Simulation summary

| Formula | Space group | System | measured | Functional | Remark | Result |
|---|---|---|---|---|---|---|
| L12 Co3Pt | - | - | - | EAM (force field) | - | Poisson's ratio (Voigt–Reuss–Hill average) 0.371; isotropic aggregate V_P 4.522 km/s; v_t (polycrystal) 2.049 km/s; Debye characteristic temperature from elastic data 301.6 K |
| ordered Hf0.25Zr0.25Ti0.5Se0.5Te1.5 | Pm | SL with (m, n) = (2, 2) | - | rev-vdW-DF2 | - | theoretical energy gap 0.00 eV |
| KCsCAs2 | C2/m | SL with (m, n) = (4, 4) | - | PBEsol | - | E_form 0.06 eV atom⁻¹ |
| AuPtTaMg | P4mm | SL with (m, n) = (3, 3) | - | PBEsol | - | theoretical energy gap 0.00 eV |
| Sn2Au2Ca | C2/m | - | - | r²SCAN+D3(BJ) | - | near-Fermi-level density of states (DOS, window half-width ≈ 0.4 eV) 0.341 states/eV per atom |
| CdI2-type vanadium ditelluride | - | - | - | HSEsol | - | magnetization M 0.52 Bohr magnetons per atom |
| CuLiSrO2 | P-4m2 | SL with (m, n) = (2, 2) | - | vdW-DF-C09 | doubtful: it includes the strain energy of another functional's geometry | E_form -1.95 eV atom⁻¹ |
| Ni3CoSe2S2 | Cmm2 | SL with (m, n) = (1, 1) | - | rVV10 | - | mean atomic volume 17.9 A^3/atom |
| tetragonal germania | - | - | formation enthalpy -580 kJ/mol (tetragonal, 298 K) | MACE-MPA-0 (machine-learned potential) | - | E_form -1.78 eV atom⁻¹ |
| FeRu2Sc3 | Cmmm | - | - | r2SCAN | - | magnetization M 0.35 Bohr magnetons per atom |
| MnCr | P4/nmm | 4 + 4 superlattice | - | BEEF-vdW | - | mean atomic volume 11.2 A^3/atom |
| MoV2TiN2 | Imm2 | - | - | r2SCAN | - | mean atomic volume 11.2 A^3/atom |